DFT results

We ran the study of a molecule's splitting in DFT (r2SCAN, on a path from the gas that only a learned potential relaxed) on the (001) surface of YbPtGaAl [Pnma] (remark: on (001)) and found that its dissociative adsorption barrier of gas-phase H2 (r2SCAN) is 0 eV.

When the trigonal HgAs2 (0001) surface [P-3m1, trigonal] is calculated with r2SCAN meta-GGA (remark: on (0001), next to Hg), the dissociative adsorption barrier of gas-phase H2 (r2SCAN) is 1.51 eV, the final-state energy for H2 dissociation onto adjacent sites (r2SCAN) is 1.13 eV and the transition-state energy ETS for dissociative adsorption of H2 (r²SCAN) is 1.51 eV.

We ran r2SCAN meta-GGA on the orthorhombic nickel monophosphide (110) surface [Cmcm, orthorhombic] (remark: on (110), next to Ni) and found that its dissociative adsorption barrier of gas-phase H2 (r2SCAN) is 0.67 eV and its transition-state energy ETS for dissociative adsorption of H2 (r²SCAN) is 0.67 eV.

When the (10-10) surface of AgF [P63/mmc] is calculated with r2SCAN meta-GGA (remark: on (10−10), nearest to Ag and F), the dissociative adsorption barrier of gas-phase H2 (r2SCAN) is 0.29 eV, the energy barrier for H2 dissociation from the molecularly adsorbed state (r²SCAN) is 0.40 eV, the transition-state energy ETS for dissociative adsorption of H2 (r²SCAN) is 0.29 eV and the final-state energy for H2 dissociation onto adjacent sites (r2SCAN) is -1.31 eV.